* Ni2GaGe2 (Pmmn): DFT-PBEsol DOS near EF (about ±0.2 eV) 0.357 states/eV per atom, G_VRH 45.67 GPa, Hill-averaged Young's modulus 122.8 GPa, polycrystalline Poisson's ratio ν (Hill average) 0.345, longitudinal acoustic velocity (polycrystalline average) 4.918 km s⁻¹, transverse wave speed cT in a polycrystalline solid 2.395 km s⁻¹
* Zr₃SiO (100) surface (Cmcm), 5.2 Å film: DFT-PBEsol electron work function 3.33 eV
* Ce₆Ge₃Br₄Cl₂ (C2/m): rev-vdW-DF2 mean Br–neighbor distance (3 nearest neighbors) 3.025 Å, mean Cl–neighbor distance (3 nearest neighbors) 2.886 Å
* PtSe₄ (P2₁/c): rVV10 formation energy from the elements -0.14 eV atom⁻¹
* RuPt₅ (110) surface (P4/mmm), 3.9 Å film: DFT-HSE06 (remark: doubtful) DOS near EF (about ±0.2 eV) 0.659 states/eV per atom
* ZrTa5Mo6 (C2/m), neutral Ta vacancy (site 3 of 3), 24-atom cell, from the pure elements: optB88-vdW (remark: doubtful: it includes the strain energy of another functional's geometry) E_f 4.51 eV
* ZrRu₂Si₂, (100) film, about 8 Å thick (on the ordered crystal's own axes), with Pd for the outermost Ru: rMS-RPBEl total magnetic moment per atom 0.08 Bohr magnetons per atom
* ordered RbAgSe₀.₅Te₀.₅ (P6̄m2), silver-site platinum (Pt_Ag) (next to 3 Te), 1 in 8: TM (remark: doubtful: the moment doesn't fit the electron count, so bands are partly filled on this k-mesh) net spin magnetization integrated over the cell 0.555 μB, maximum local spin moment 0.183 μB
* La₃CoGa₃Ge₂ (101̄0) surface (P6̄2m), 12.4 Å film: DFT-r2SCAN electron work function 2.61 eV
* YAlGe2O7 (C2): evGW0@r2SCAN calculated max. energy gap near EF 6.486 eV, calculated energy gap between occupied and unoccupied states 6.486 eV
* ZrNiAuAl (101̄0) surface (P3̄m1), 3.7 Å film: EAM (force field) surface energy per unit area 1.63 J/m²
* Y₂AgNi₃Ge₄ (C222): HISS DOS near EF (about ±0.4 eV) 0.301 states/eV per atom
* Zr5Ge4 (P63/mcm), Ta substituting for Zr (7-fold site), 1 in 20: vdW-DF3-opt2 DOS near EF (about ±0.4 eV) 0.487 states/eV per atom
* KBr₃ (101̄0) surface (R3̄m), 10.7 Å film: HISS calculated band-gap energy 3.53 eV
* FeIr₃ (Pm3̄m), iron-site molybdenum (Mo_Fe), 11.1% Mo: BEEF-vdW DOS near EF (about ±0.4 eV) 1.086 states/eV per atom, spin polarization near the Fermi level 14.50 %, net spin magnetization integrated over the cell 25.6 μB, maximum local spin moment 2.752 μB
* TlPO₃ (001) surface (P2₁/c), 18.1 Å film: N12 ionisation energy 6.43 eV